Computed values

crystal & symmetry & case & theory & remark & activation energy for Hf-vacancy-mediated diffusion at equilibrium under Hf-rich conditions, referenced to the most stable site [eV] & equilibrium E_a for Hf-vacancy-assisted diffusion from the ground-state site, B-rich [eV] \\
\hline
HfB₂ & P6/mmm, no. 191 & Si impurity, chemical-potential range limited by precipitation of the pure elements or by vacancies forming spontaneously, without other compounds as competing phases & RPBE on r2SCAN geometries & the same calculation in r2SCAN missed its lab check; may not be converged with the cell's size; this route is in doubt & 12.60 & 5.26 \\